{"compound": "monoclinic gallium oxide", "system": "Zn-Cl pair (Zn_Ga–Cl_O), charge +1, spin 1/2, on the Ga site with 4 O at a mean 1.84 Å and the O site with 3 Ga at a mean 1.91 Å, about C1 symmetry, nucleus: Ga with 4 O at 1.82 to 1.90 Å, 1.9 Å from the atom with the most spin", "method": "r²SCAN on HSE06 geometries", "remark": "the isotropic part lacks core polarization; in a test radical the isotropic part was over 25% off the all-electron value", "gallium-69 contact hyperfine constant [MHz]": -58.6, "b(⁶⁹Ga) (axial hf term, A∥ = a + 2b) [MHz]": -1.10}